crystal; symmetry; method; result; lab value
Zn2Ti3O8; P3m1; HSE06; "theoretical direct gap Eg^dir 4.63 eV; mass density 4.05 g/cm3; signed distance to the hull of all other phases (positive above) 142 meV atom⁻¹"; ZnTi1.5O4 (alloy, spinel, Fd-3m): density 4.52 g/cm³ (X-ray density)
La2Cu2Ti3O10; Cmce; HSE06; "theoretical direct gap Eg^dir 2.00 eV; theoretical E_gap with SO coupling 2.00 eV; mass density 5.56 g/cm3; signed distance to the hull of all other phases (positive above) 16 meV atom⁻¹"; -